First-principles data

Cd2ZnSTe2 [P3m1] by r2SCAN+D3(BJ) => Hill shear modulus 14.00 GPa, modulus of elasticity (Hill average) 38.29 GPa, elastic tensor component C$_{11}$ 63.38 GPa, elastic tensor component C$_{12}$ 38.05 GPa, elastic tensor component C$_{13}$ 35.10 GPa
Mo$_3$SnS$_8$ [P$\bar{6}$m2] by r2SCAN+D3(BJ) => calculated E$_g$ (direct) 1.432 eV
HfSi$_3$O$_8$ [Fmm2] by DFT (r2SCAN) => electron effective mass 0.67 m_e
Na$_2$AgAsI$_6$ [Fm$\bar{3}$m], under 2 GPa pressure by DFT (PBE) => mean atomic volume 36.5 Å³/atom
Li$_2$HgI$_4$ [I$\bar{4}$] by DFT (PBE) => calculated bandgap energy 2.10 eV
CdMnSeTe [P3m1], fixed CdZnSeTe cell by DFT (r2SCAN) => largest local spin magnetic moment μ$_{spin}$ 4.461 μ_B
Zn4S2SeTe [P3m1] by PET-OMat-S (machine-learned potential) => elastic tensor component C$_{44}$ 21.66 GPa, Poisson's ratio (Voigt–Reuss–Hill average) 0.297, polycrystalline longitudinal elastic wave velocity v$_l$ 4.376 km s⁻¹, transverse wave speed c$_T$ in a polycrystalline solid 2.352 km s⁻¹, elastic-constant Debye temperature T$_D$ 273.6 K
clinopyroxene MgGeO3 [C2/c], +3.6% uniaxial strain along [001] by DFT (LDA) => electron effective mass 0.34 m_e